Calculated properties

Calculations on NaTaO3 [R3c, #161] with DFT (PBEsol) yield a theoretical band gap Eg of 2.80 eV. Experimentally, NaTaO3 (orthorhombic, Pnma) has a band gap of 4.1 eV (direct).